Computed values

r2SCAN meta-GGA run on alpha-iron tetraphosphide finished: average phonon frequency of the Fe atoms = 294 cm^-1, average phonon frequency of the P atoms = 351 cm^-1
r2SCAN meta-GGA run on BaCu2S2 (space group #139) finished: average phonon frequency of the Ba atoms = 80 cm^-1, average phonon frequency of the Cu atoms = 94 cm^-1, average phonon frequency of the S atoms = 222 cm^-1
r2SCAN meta-GGA run on Ag6BiF12 (space group #2) finished: average phonon frequency of the Ag atoms = 109 cm^-1, average phonon frequency of the Bi atoms = 106 cm^-1, average phonon frequency of the F atoms = 216 cm^-1
r2SCAN meta-GGA run on KNa2AuO2 (space group Pnnm) finished: average phonon frequency of the K atoms = 126 cm^-1, average phonon frequency of the Na atoms = 200 cm^-1, average phonon frequency of the Au atoms = 94 cm^-1, average phonon frequency of the O atoms = 360 cm^-1
r2SCAN+rVV10 run on AcSI (space group R-3m) finished: average phonon frequency of the Ac atoms = 85 cm^-1, average phonon frequency of the S atoms = 227 cm^-1, average phonon frequency of the I atoms = 70 cm^-1
r2SCAN+rVV10 run on Ba2LaMnSe5 (space group Cmc21) finished: average phonon frequency of the Ba atoms = 84 cm^-1, average phonon frequency of the La atoms = 105 cm^-1, average phonon frequency of the Mn atoms = 174 cm^-1, average phonon frequency of the Se atoms = 116 cm^-1
r2SCAN meta-GGA run on C15 HfNi2 (space group Fd-3m) finished: average phonon frequency of the Hf atoms = 99 cm^-1, average phonon frequency of the Ni atoms = 200 cm^-1
r2SCAN+rVV10 run on W3MoTe2Se6 (space group #187) finished: average phonon frequency of the W atoms = 162 cm^-1, average phonon frequency of the Mo atoms = 217 cm^-1, average phonon frequency of the Te atoms = 145 cm^-1, average phonon frequency of the Se atoms = 197 cm^-1